DFT results

orthorhombic rubidium scandium chloride RbSc₂Cl₇ (Cmmm) (biaxially strained by +3% in the (001) plane) was studied in evGW@r²SCAN, where its calculated direct gap Eg,dir equals 6.665 eV.